Simulation summary

AgBiSeCl2 (Cmcm, orthorhombic), gap: HSE06, wavelength: 589, thickness: 500; r2SCAN+rVV10; calculated Kane energy parameter of the lowest vertical band-to-band transition 0.00 eV
Rb2NaLiTe2 (P-4m2), gap: HSE06, wavelength: 589, thickness: 500; r2SCAN+rVV10; calculated Kane energy parameter of the lowest vertical band-to-band transition 5.05 eV
Si (P6122), gap: HSE06, wavelength: 589, thickness: 500; r²SCAN; calculated Kane energy parameter of the lowest vertical band-to-band transition 0.00 eV
Rb2CaH4 (I4/mmm), gap: HSE06, wavelength: 589, thickness: 500; r²SCAN; calculated Kane energy parameter of the lowest vertical band-to-band transition 1.86 eV